Computed values

Cd4HgSTe4 (R3m) was studied in Stillinger-Weber (force field), where its Voigt–Reuss–Hill shear modulus equals 21.03 GPa, its Young's modulus (Voigt–Reuss–Hill average) equals 54.71 GPa, its elastic modulus C11 equals 76.08 GPa, its elastic modulus C12 equals 31.89 GPa, its elastic modulus C13 equals 29.18 GPa and its elastic modulus C33 equals 79.78 GPa. AgBGeO4 (I-4, No. 82) was studied in DFT (PBEsol), where its Voigt–Reuss–Hill shear modulus equals 38.64 GPa, its Young's modulus (Voigt–Reuss–Hill average) equals 105.0 GPa, its elastic modulus C11 equals 190.8 GPa, its elastic modulus C12 equals 83.96 GPa and its elastic modulus C13 equals 103.7 GPa. TaMoRuCo5 (Amm2, No. 38) was studied in MACE-MPA-0 (machine-learned potential), where its Voigt–Reuss–Hill shear modulus equals 102.3 GPa, its Young's modulus (Voigt–Reuss–Hill average) equals 267.9 GPa, its Poisson's ratio (Voigt–Reuss–Hill average) equals 0.310, its polycrystalline longitudinal sound velocity equals 5.727 km/s, its S-wave velocity of the polycrystalline material equals 3.008 km/s and its θ_D from the mean sound velocity equals 433.2 K. Within MACE-MPA-0 (machine-learned potential), Pd8Cd5Au3Bi2 (Cm, No. 8) is found to have a Voigt–Reuss–Hill shear modulus of 18.15 GPa, a Young's modulus (Voigt–Reuss–Hill average) of 51.25 GPa, a highest zone-center phonon frequency of the computed cell of 148.7 1/cm, a mixing energy relative to Pd4Au4Bi and Pd4Cd4Bi in the I4/mmm structure of -38.39 meV/atom, a Poisson's ratio (Voigt–Reuss–Hill average) of 0.412 and a polycrystalline longitudinal sound velocity of 3.160 km/s. Within PET-OMAD-S (machine-learned potential), V3Ru3Ga2 (R3m, No. 160) is found to have a Voigt–Reuss–Hill shear modulus of 76.64 GPa, a Young's modulus (Voigt–Reuss–Hill average) of 206.3 GPa, an elastic modulus C11 of 344.2 GPa, an elastic modulus C12 of 171.1 GPa, an elastic modulus C13 of 154.7 GPa and an elastic modulus C33 of 358.5 GPa. Within MACE-MPA-0 (machine-learned potential), Pb2CrReO6 (Fm-3m) is found to have a Voigt–Reuss–Hill shear modulus of 54.36 GPa, a Young's modulus (Voigt–Reuss–Hill average) of 143.7 GPa, an elastic modulus C11 of 197.5 GPa, an elastic modulus C12 of 102.5 GPa, an elastic modulus C44 of 59.48 GPa and a highest zone-center phonon frequency of the computed cell of 649.8 1/cm. InGa6P2N2Sb3 (Cm, No. 8) was studied in PET-OMat-S (machine-learned potential), where its Voigt–Reuss–Hill shear modulus equals 29.28 GPa, its Young's modulus (Voigt–Reuss–Hill average) equals 75.85 GPa, its highest zone-center phonon frequency of the computed cell equals 530.5 1/cm, its Poisson's ratio (Voigt–Reuss–Hill average) equals 0.295, its polycrystalline longitudinal sound velocity equals 4.307 km/s and its S-wave velocity of the polycrystalline material equals 2.321 km/s. Within SevenNet-l3i5 (machine-learned potential), RbSc2F7 (Cmmm) is found to have a Voigt–Reuss–Hill shear modulus of 37.84 GPa, a Young's modulus (Voigt–Reuss–Hill average) of 96.72 GPa, a Poisson's ratio (Voigt–Reuss–Hill average) of 0.278, a polycrystalline longitudinal sound velocity of 5.989 km/s, a S-wave velocity of the polycrystalline material of 3.320 km/s and a θ_D from the mean sound velocity of 447.3 K.